Simulation summary

Within PBEsol on HSE06 geometries, a pair made of a titanium substitutional on aluminum and a hydrogen interstitial (Ti_Al–H_i) in 2H-aluminium nitride (charge -1, spin 1/2, about Cs symmetry, nucleus: H with 1 Ti at 1.73 Å and 2 Al at 1.79 Å, part of the defect, 1.73 Å from the atom with the most spin) is found to have an isotropic ¹H HFCC a_iso of -19.7 MHz, a ¹H dipolar hyperfine coupling T (A∥ = a_iso + 2T) of 10.9 MHz and a ∫(ρ↑ − ρ↓) dV over the atom's Voronoi cell of 0.046 electrons.
Within r2SCAN on HSE06 geometries, a pair made of an aluminum substitutional on germanium and a hydrogen interstitial (Al_Ge–H_i) in hexagonal germanium(IV) oxide (charge +1, spin 1/2, about C1 symmetry, nucleus: H with 1 O at 0.99 Å, part of the defect, 3.78 Å from the atom with the most spin) (remark: HSE06, which gave the structure, may spread the hole too far) is found to have an isotropic ¹H HFCC a_iso of -0.33 MHz, a ¹H dipolar hyperfine coupling T (A∥ = a_iso + 2T) of 1.05 MHz and a ∫(ρ↑ − ρ↓) dV over the atom's Voronoi cell of 0.000 electrons.
A pair made of a lanthanum substitutional on zirconium and a hydrogen interstitial (La_Zr–H_i) in zircon (ZrSiO4) (charge +2, spin 1, about C1 symmetry, nucleus: H with 1 O at 0.99 Å and 1 La at 2.67 Å, part of the defect, 6.53 Å from the atom with the most spin) was studied in PBEsol on HSE06 geometries (remark: the defect's images may have set the spin's place), where its isotropic ¹H HFCC a_iso equals -0.06 MHz, its ¹H dipolar hyperfine coupling T (A∥ = a_iso + 2T) equals 0.18 MHz and its ∫(ρ↑ − ρ↓) dV over the atom's Voronoi cell equals 0.000 electrons.
A pair made of a lanthanum substitutional on hafnium and a hydrogen interstitial (La_Hf–H_i) in ordered Hf0.5Zr0.5O2 [Pc, #7] (polar orthorhombic phase, Hf and Zr in alternate (001) planes, charge +1, spin 1/2, about C1 symmetry, nucleus: H with 1 O at 0.98 Å, 1 Zr at 2.41 Å, 1 Hf at 2.47 Å and 1 La at 2.92 Å, part of the defect, 5.01 Å from the atom with the most spin) was studied in PBEsol on HSE06 geometries (remark: a lower, rearranged state exists), where its isotropic ¹H HFCC a_iso equals 0.01 MHz, its ¹H dipolar hyperfine coupling T (A∥ = a_iso + 2T) equals 0.43 MHz and its ∫(ρ↑ − ρ↓) dV over the atom's Voronoi cell equals 0.000 electrons.